Simulation summary

formula; case; functional; remark; transition-state energy relative to the separated reactants [eV]; activation barrier from the adsorbed state [eV]
amorphous SiO2 with 4.1 OH per nm²; "reaction [C5H13O2Si]* + Mo(PhEt)2 → [C5H13O2Si]Mo(PhEt)* + PhEt (Mo(PhEt)2 = bis(ethylbenzene)molybdenum) at a full inhibitor layer of trimethoxy(propyl)silane (bound by Si(nPr)(OMe)3 + H* → SiC5H13O2* + CH4O; 2.8 per nm²), less one molecule per cell,, 1.45 nm² cell"; rev-vdW-DF2//r2SCAN+rVV10; "not checked against measurements; from a constrained structure, not a true saddle; one patch of a glass that a learned potential made; the constraint may raise the top; the slab has a lower form"; 2.01; 2.83